When C12H16ZnN2S8 (C2/m, #12) is calculated with rVV10, the mean distance from the Zn site to its 2 nearest neighbours is 2.112 Å. When K2ZnCl4 (C2/m) is calculated with DFT (PBEsol), the mean distance from the Zn site to its 2 nearest neighbours is 2.348 Å.